Simulation summary

At the rev-vdW-DF2//r2SCAN+rVV10 level, the removal of one surface atom as NH3(g) on AlN(10-10), with one NH2 on each top Al and one H on each top N, after adsorbing 4.3 HF per nm² (0.93 nm² cell) (remark: not checked against measurements; an upper bound) shows a removal energy (at the easiest site found, with any ligands taken from the surface) of 0.49 eV. At the r2SCAN+rVV10 level, the removal of one surface atom as SiCl4(g) on rearranged form of amorphous SiO2 with free OH, after adsorbing 4.1 HCl per nm² (1.45 nm² cell) (remark: not checked against measurements; a rebuilt layer, which a real surface needn't reach; an upper bound; one patch of a glass that a learned potential made) shows a removal energy (at the easiest site found, with any ligands taken from the surface) of 5.96 eV. At the RPBE//r2SCAN+rVV10 level, the removal of one surface atom as GaF(g) on surface formed by adsorbing HF on bare GaAs(110) at an areal density of 4.4 nm⁻² (1.35 nm² cell) (remark: not checked against measurements; an upper bound) shows a removal energy (at the easiest site found, with any ligands taken from the surface) of 2.47 eV. At the r2SCAN+rVV10 level, the removal of one surface atom as AlH(g) on initially bare Al(110), after adsorbing 13.3 H per nm² (0.90 nm² cell) (remark: not checked against measurements; a rebuilt layer, which a real surface needn't reach; an upper bound) shows a removal energy (at the easiest site found, with any ligands taken from the surface) of 3.40 eV. According to r2SCAN+rVV10, the removal of one surface atom as MgF2(g) on hydroxylated MgO(111), with 13.1 bridging OH per nm², after adsorbing 2.2 HF per nm² (0.92 nm² cell) (remark: not checked against measurements; a rebuilt layer, which a real surface needn't reach; an upper bound) has a removal energy (at the easiest site found, with any ligands taken from the surface) of 7.06 eV. At the RPBE//r2SCAN+rVV10 level, the removal of one surface atom as HfF4(g) on rearranged F-bearing amorphous HfO<sub>2</sub> surface at an adsorbed HF coverage of 3.3 nm⁻² (1.20 nm² cell) (remark: not checked against measurements; a rebuilt layer, which a real surface needn't reach; an upper bound; one patch of a glass that a learned potential made) shows a removal energy (at the easiest site found, with any ligands taken from the surface) of 2.05 eV. At the RPBE//r2SCAN+rVV10 level, the removal of one surface atom as SiCl(g) on H-terminated Si(110) surface, one H atop each top Si atom, after Cl substitution of 2.4 H nm⁻² (1.25 nm² cell) (remark: not checked against measurements; an upper bound) shows a removal energy (at the easiest site found, with any ligands taken from the surface) of 4.49 eV. At the RPBE//r2SCAN+rVV10 level, the removal of one surface atom as Cu(g) on Cu(110) slab, initially bare, with F surface coverage of 8.4 atoms per square nanometre (0.72 nm² cell) (remark: not checked against measurements; an upper bound) shows a removal energy (at the easiest site found, with any ligands taken from the surface) of 3.18 eV. At the r2SCAN+rVV10 level, the removal of one surface atom as NH3(g) on GaN(0001) with 75% of the surface Ga atoms terminated by OH and 25% by H<sub>2</sub>O, after adsorption of 1.0 HCl/nm² (1.05 nm² cell) (remark: not checked against measurements; an upper bound; the polar slab has an unscreened field; the starting surface has a lower form) shows a removal energy (at the easiest site found, with any ligands taken from the surface) of 1.35 eV. At the HSE06//r2SCAN+rVV10 level, the removal of one surface atom as GeO(g) on dimerized Si<sub>0.5</sub>Ge<sub>0.5</sub>(100) (2×1) with one Cl at each end of every dimer, after O adsorption at an areal density of 1.6 atoms per nm² (1.23 nm² cell) (remark: not checked against measurements; a rebuilt layer, which a real surface needn't reach; an upper bound; one random arrangement of the alloy) shows a removal energy (at the easiest site found, with any ligands taken from the surface) of 4.23 eV. According to RPBE//r2SCAN+rVV10, the removal of one surface atom as InCl3(g) on surface formed by adsorbing HCl on bare InP(110) at an areal density of 2.0 nm⁻² (1.47 nm² cell) (remark: not checked against measurements; an upper bound) has a removal energy (at the easiest site found, with any ligands taken from the surface) of 2.35 eV. According to r2SCAN+rVV10, the removal of one surface atom as TiF4(g) on previously adsorbate-free (110) face of rutile-structure TiO<sub>2</sub> loaded with 7.8 HF per square nanometer (1.15 nm² cell) (remark: not checked against measurements; a rebuilt layer, which a real surface needn't reach; an upper bound; sensitive to the slab's thickness) has a removal energy (at the easiest site found, with any ligands taken from the surface) of 2.20 eV. According to r2SCAN+rVV10, the removal of one surface atom as RuO3(g) on Ru(10-10) slab, initially bare, with O surface coverage of 26.2 atoms per square nanometre (0.92 nm² cell) (remark: not checked against measurements; a rebuilt layer, which a real surface needn't reach; an upper bound; its electronic state is in doubt; r2SCAN+rVV10's magnetism here may be an artefact) has a removal energy (at the easiest site found, with any ligands taken from the surface) of 6.32 eV. According to RPBE//r2SCAN+rVV10, the removal of one surface atom as IrI3(g) on Ir(111) slab, initially bare, with I surface coverage of 7.9 atoms per square nanometre (0.76 nm² cell) (remark: not checked against measurements; an upper bound) has a removal energy (at the easiest site found, with any ligands taken from the surface) of 2.27 eV. At the RPBE//r2SCAN+rVV10 level, the removal of one surface atom as AlBr3(g) on NiAl(110) slab, initially bare, with Br surface coverage of 4.3 atoms per square nanometre (0.92 nm² cell) (remark: not checked against measurements; an upper bound) shows a removal energy (at the easiest site found, with any ligands taken from the surface) of 1.56 eV. At the RPBE//r2SCAN+rVV10 level, the removal of one surface atom as AlF3(g) on RuAl(110) slab, initially bare, with F surface coverage of 8.0 atoms per square nanometre (1.00 nm² cell) (remark: not checked against measurements; a rebuilt layer, which a real surface needn't reach; an upper bound; r2SCAN+rVV10's magnetism here may be an artefact) shows a removal energy (at the easiest site found, with any ligands taken from the surface) of 2.89 eV. According to RPBE//r2SCAN+rVV10, the removal of one surface atom as SiF4(g) on 4H-SiC(0001), with one OH on each top Si atom, after replacing 6.1 OH per nm² by F (0.98 nm² cell) (remark: not checked against measurements; an upper bound; on the hexagonally stacked one of this polytype's two terraces; the starting surface has a lower form) has a removal energy (at the easiest site found, with any ligands taken from the surface) of 7.73 eV. At the r2SCAN+rVV10 level, the removal of one surface atom as Ti(g) on initially bare TiN(100), after replacing 8.4 N per nm² by O (0.71 nm² cell) (remark: not checked against measurements; an upper bound) shows a removal energy (at the easiest site found, with any ligands taken from the surface) of 6.13 eV. According to r2SCAN+rVV10, the removal of one surface atom as SnCl4(g) on SnO<sub>2</sub>(110) (rutile, initially clean) following 1:2 O-to-Cl exchange of 7.0 O/nm² (1.29 nm² cell) (remark: not checked against measurements; a rebuilt layer, which a real surface needn't reach; an upper bound; sensitive to the slab's thickness) has a removal energy (at the easiest site found, with any ligands taken from the surface) of 0.27 eV. According to RPBE//r2SCAN+rVV10, the removal of one surface atom as ZrF4(g) on rearranged form of fluorinated monoclinic ZrO2(-111), with F, after replacing 4.5 O per nm² by 2 F each (1.33 nm² cell) (remark: not checked against measurements; a rebuilt layer, which a real surface needn't reach; an upper bound) has a removal energy (at the easiest site found, with any ligands taken from the surface) of -0.05 eV. At the RPBE//r2SCAN+rVV10 level, the removal of one surface atom as CF2(g) on initially clean diamond(100)-(2×1) with symmetric dimers after adsorption of 23.7 F atoms per nm² (1.01 nm² cell) (remark: not checked against measurements; a rebuilt layer, which a real surface needn't reach; an upper bound; r2SCAN+rVV10's magnetism here may be an artefact) shows a removal energy (at the easiest site found, with any ligands taken from the surface) of 2.00 eV. According to r2SCAN+rVV10, the removal of one surface atom as AlCl3(g) on Cl-substituted a-Al<sub>2</sub>O<sub>3</sub> (initially bare, 2.7 O nm⁻² replaced, 2 Cl for each) (1.11 nm² cell) (remark: not checked against measurements; a rebuilt layer, which a real surface needn't reach; an upper bound; one patch of a glass that a learned potential made) has a removal energy (at the easiest site found, with any ligands taken from the surface) of 4.53 eV. At the RPBE//r2SCAN+rVV10 level, the removal of one surface atom as ZnCl2(g) on initially bare amorphous InGaZnO4, after replacing 7.7 O per nm² by 2 Cl each (1.16 nm² cell) (remark: not checked against measurements; a rebuilt layer, which a real surface needn't reach; an upper bound; one patch of a glass that a learned potential made) shows a removal energy (at the easiest site found, with any ligands taken from the surface) of 0.71 eV.